Simulation summary

Tl2AuF8 (space group C2/m, monoclinic), Mössbauer signal from 197Au nuclei / r2SCAN / quadrupole splitting (Au) -0.53 mm/s / field gradient Vzz (Au) -4.38 ×10²¹ V/m² / field gradient's asymmetry (Au) 0.93
La6OsCl11 (space group C2/m, monoclinic) / HSE06 / calculated band gap 0.6 eV
Sr2ZrIrO6 (space group I4/m, tetragonal), Mössbauer signal from 193Ir nuclei / r2SCAN / quadrupole splitting (Ir) -0.94 mm/s / field gradient Vzz (Ir) -6.07 ×10²¹ V/m² / field gradient's asymmetry (Ir) 0.00
Sr2NbN3 (space group C2/c), V on Nb's site, in the growth that favours it most / r2SCAN with HSE06 band edges / formation energy with Fermi level at valence band top (charge +1) -0.03 eV / formation energy with Fermi level at valence band top (charge 0) 0.18 eV / formation energy with Fermi level at valence band top (charge -1) 3.24 eV / formation energy with Fermi level at valence band top (charge -2) 7.16 eV
Co2PdPt6 (space group C2/m, monoclinic) / r2SCAN+SOC / orbital moments (spins along [0.08 0 1], Co) 0.065 μB / orbital moments (spins along [0.08 0 1], Pd) -0.011 μB / orbital moments (spins along b, Co) 0.066 μB / orbital moments (spins along b, Pd) -0.005 μB
Nb3AuZn (space group P213, cubic) / r2SCAN / field gradient Vzz (Au) -12.5 ×10²¹ V/m² / field gradient's asymmetry (Au) 0.00
NiAs-type chromium monotelluride / r2SCAN+SOC / orbital moments (spins along c, Cr) 0.013 μB / orbital moments (spins along c, Te) 0.028 μB / orbital moments (spins along [120], Cr) 0.017 μB / orbital moments (spins along [120], Te) 0.026 μB
MnNiRhSn (space group I-4m2, tetragonal) / r2SCAN+SOC / magnetic anisotropy constant -0.28 MJ/m³ / magnetic anisotropy energy -0.050 meV per magnetic atom
ScIrGa5 (space group P4/mmm, tetragonal), Mössbauer signal from 193Ir nuclei / r2SCAN / quadrupole splitting (Ir) 0.95 mm/s / field gradient Vzz (Ir) 6.17 ×10²¹ V/m² / field gradient's asymmetry (Ir) 0.00
amorphous Al0.8Si0.2O1.6 on Si3Ge / r2SCAN (remark: a learned potential made the glass; this method failed its lab check) / insulator density 2.727 g/cm³ / insulator's optical permittivity 2.516
La2NBr2F (space group Ibam, orthorhombic), bromine antisite on the nitrogen site, at the allowed chemical potentials that minimize its formation energy / r2SCAN with HSE06 band edges (remark: further charges may be stable) / formation energy with Fermi level at valence band top (charge +2) -3.65 eV
PuNCl (space group R-3m, rhombohedral) / r2SCAN+rVV10 / quadrupole coupling size (Cl) 4.92 MHz / highest NQR line (Cl) 2.48 MHz
ordered Cd0.8Zn0.2Te (space group R3m, rhombohedral) / HSE06+SOC / undoped conductivity over relaxation time (a, 600 K) 1.1e-05 ×10¹⁸ per Ω m s / undoped conductivity over relaxation time (c, 600 K) 9.1e-06 ×10¹⁸ per Ω m s / undoped conductivity over relaxation time (c, 900 K) 0.0010 ×10¹⁸ per Ω m s
pucherite (bismuth vanadate), tin atom occupying a bismuth lattice site, at the allowed chemical potentials that minimize its formation energy / r2SCAN with HSE06 band edges / formation energy with Fermi level in mid gap 0.99 eV
Ba3Sr3Sb2As4 (space group P-62m, hexagonal) / r2SCAN+rVV10 shifted to the HSE06 gap / direct absorption at 589 nm 16 per μm
Sr5Au2Bi (space group I4/mcm, tetragonal) / r2SCAN / field gradient Vzz (Au) -11.1 ×10²¹ V/m² / field gradient's asymmetry (Au) 0.19 / quadrupole coupling size (Au) 146 MHz / highest NQR line (Au) 73.6 MHz